Compound & Space group & Theory & Result \\
\hline
orthorhombic B1 Ga1 Mg2 O5 & Pbam, orthorhombic & r²SCAN & √⟨u²⟩ per Cartesian component for Mg at 0 K 0.048 Å; √⟨u²⟩ per Cartesian component for Ga at 0 K 0.036 Å; √⟨u²⟩ per Cartesian component for B at 0 K 0.049 Å; √⟨u²⟩ per Cartesian component for O at 0 K 0.051 Å \\
rhombohedral bismuth nickel indium oxide (BiNiIn2O6) & R3, rhombohedral & r2SCAN+U & √⟨u²⟩ per Cartesian component for Bi at 0 K 0.029 Å; √⟨u²⟩ per Cartesian component for Ni at 0 K 0.041 Å; √⟨u²⟩ per Cartesian component for In at 0 K 0.034 Å; √⟨u²⟩ per Cartesian component for O at 0 K 0.057 Å \\
monoclinic hafnium vanadium oxide (HfV2O6) & C2/m, monoclinic & r2SCAN+U & √⟨u²⟩ per Cartesian component for Hf at 0 K 0.031 Å; √⟨u²⟩ per Cartesian component for V at 0 K 0.036 Å; √⟨u²⟩ per Cartesian component for O at 0 K 0.059 Å \\
gadolinite (Y2Be2FeSi2O10) & - & r2SCAN+U & √⟨u²⟩ per Cartesian component for Y at 0 K 0.035 Å; √⟨u²⟩ per Cartesian component for Be at 0 K 0.057 Å; √⟨u²⟩ per Cartesian component for Fe at 0 K 0.041 Å; √⟨u²⟩ per Cartesian component for Si at 0 K 0.039 Å; √⟨u²⟩ per Cartesian component for O at 0 K 0.053 Å \\
Ba2MgZrSe5 & Cmc21 & r2SCAN+rVV10 & √⟨u²⟩ per Cartesian component for Ba at 0 K 0.041 Å; √⟨u²⟩ per Cartesian component for Mg at 0 K 0.062 Å; √⟨u²⟩ per Cartesian component for Zr at 0 K 0.043 Å; √⟨u²⟩ per Cartesian component for Se at 0 K 0.044 Å \\
MnCo5Ga4 & P4/mmm & r²SCAN & √⟨u²⟩ per Cartesian component for Mn at 0 K 0.038 Å; √⟨u²⟩ per Cartesian component for Co at 0 K 0.040 Å; √⟨u²⟩ per Cartesian component for Ga at 0 K 0.038 Å \\
monoclinic hafnium nitride (Hf3N4) & C2/m, monoclinic & r²SCAN & √⟨u²⟩ per Cartesian component for Hf at 0 K 0.027 Å; √⟨u²⟩ per Cartesian component for N at 0 K 0.050 Å \\
layered antiperovskite Li7O2Br3 & I4/mmm, tetragonal & r²SCAN & √⟨u²⟩ per Cartesian component for Li at 0 K 0.095 Å; √⟨u²⟩ per Cartesian component for O at 0 K 0.059 Å; √⟨u²⟩ per Cartesian component for Br at 0 K 0.049 Å \\
CaMgGe2O6 & C2/c & r²SCAN & √⟨u²⟩ per Cartesian component for Ca at 0 K 0.048 Å; √⟨u²⟩ per Cartesian component for Mg at 0 K 0.050 Å; √⟨u²⟩ per Cartesian component for Ge at 0 K 0.035 Å; √⟨u²⟩ per Cartesian component for O at 0 K 0.056 Å \\
La2CuP2O & C2/m & r²SCAN & √⟨u²⟩ per Cartesian component for La at 0 K 0.034 Å; √⟨u²⟩ per Cartesian component for Cu at 0 K 0.046 Å; √⟨u²⟩ per Cartesian component for P at 0 K 0.051 Å; √⟨u²⟩ per Cartesian component for O at 0 K 0.058 Å \\
KZn(CO3)F & P-6c2 & r²SCAN & √⟨u²⟩ per Cartesian component for K at 0 K 0.060 Å; √⟨u²⟩ per Cartesian component for Zn at 0 K 0.044 Å; √⟨u²⟩ per Cartesian component for C at 0 K 0.052 Å; √⟨u²⟩ per Cartesian component for O at 0 K 0.063 Å; √⟨u²⟩ per Cartesian component for F at 0 K 0.075 Å \\
andalusite (Al2SiO5) & - & r²SCAN & √⟨u²⟩ per Cartesian component for Al at 0 K 0.043 Å; √⟨u²⟩ per Cartesian component for Si at 0 K 0.038 Å; √⟨u²⟩ per Cartesian component for O at 0 K 0.051 Å \\
NaBa3PaO6 & R-3c & r²SCAN & √⟨u²⟩ per Cartesian component for Na at 0 K 0.070 Å; √⟨u²⟩ per Cartesian component for Ba at 0 K 0.037 Å; √⟨u²⟩ per Cartesian component for Pa at 0 K 0.027 Å; √⟨u²⟩ per Cartesian component for O at 0 K 0.067 Å \\
LaAu & Cmcm & r²SCAN & √⟨u²⟩ per Cartesian component for La at 0 K 0.039 Å; √⟨u²⟩ per Cartesian component for Au at 0 K 0.038 Å \\
tetragonal hafnium titanium nickel antimonide (HfTi2Ni4Sb4) & I-42m, tetragonal & r²SCAN & √⟨u²⟩ per Cartesian component for Hf at 0 K 0.028 Å; √⟨u²⟩ per Cartesian component for Ti at 0 K 0.041 Å; √⟨u²⟩ per Cartesian component for Ni at 0 K 0.040 Å; √⟨u²⟩ per Cartesian component for Sb at 0 K 0.033 Å \\
cubic titanium antimonide (Ti3Sb) & Pm-3n, cubic & r²SCAN & √⟨u²⟩ per Cartesian component for Ti at 0 K 0.044 Å; √⟨u²⟩ per Cartesian component for Sb at 0 K 0.035 Å \\
monoclinic barium iridium oxide (Ba2Ir3O8) & C2/m, monoclinic & r²SCAN & √⟨u²⟩ per Cartesian component for Ba at 0 K 0.037 Å; √⟨u²⟩ per Cartesian component for Ir at 0 K 0.027 Å; √⟨u²⟩ per Cartesian component for O at 0 K 0.055 Å \\
Na5ErMo4O16 & I41/a & r²SCAN & √⟨u²⟩ per Cartesian component for Na at 0 K 0.067 Å; √⟨u²⟩ per Cartesian component for Er at 0 K 0.032 Å; √⟨u²⟩ per Cartesian component for Mo at 0 K 0.037 Å; √⟨u²⟩ per Cartesian component for O at 0 K 0.063 Å \\
orthorhombic Cu1 La1 S1 Sr1 Te2 & Cmcm, orthorhombic & r2SCAN+rVV10 & √⟨u²⟩ per Cartesian component for Sr at 0 K 0.047 Å; √⟨u²⟩ per Cartesian component for La at 0 K 0.037 Å; √⟨u²⟩ per Cartesian component for Cu at 0 K 0.065 Å; √⟨u²⟩ per Cartesian component for Te at 0 K 0.039 Å; √⟨u²⟩ per Cartesian component for S at 0 K 0.054 Å \\
β-K2SO4-type Cs2SeO4 & - & r²SCAN & √⟨u²⟩ per Cartesian component for Cs at 0 K 0.049 Å; √⟨u²⟩ per Cartesian component for Se at 0 K 0.044 Å; √⟨u²⟩ per Cartesian component for O at 0 K 0.078 Å \\
ZnNiPtO4 & Imma & r2SCAN+U & √⟨u²⟩ per Cartesian component for Zn at 0 K 0.041 Å; √⟨u²⟩ per Cartesian component for Ni at 0 K 0.038 Å; √⟨u²⟩ per Cartesian component for Pt at 0 K 0.025 Å; √⟨u²⟩ per Cartesian component for O at 0 K 0.050 Å \\
hexagonal yttrium fluoride (YF3) & P63/m, hexagonal & r²SCAN & √⟨u²⟩ per Cartesian component for Y at 0 K 0.035 Å; √⟨u²⟩ per Cartesian component for F at 0 K 0.058 Å \\
orthorhombic lanthanum yttrium sulfide (LaYS3) & Pnma, orthorhombic & r2SCAN+rVV10 & √⟨u²⟩ per Cartesian component for La at 0 K 0.040 Å; √⟨u²⟩ per Cartesian component for Y at 0 K 0.040 Å; √⟨u²⟩ per Cartesian component for S at 0 K 0.056 Å \\
Li3BN2 & P21/c & r²SCAN & √⟨u²⟩ per Cartesian component for Li at 0 K 0.085 Å; √⟨u²⟩ per Cartesian component for B at 0 K 0.058 Å; √⟨u²⟩ per Cartesian component for N at 0 K 0.063 Å \\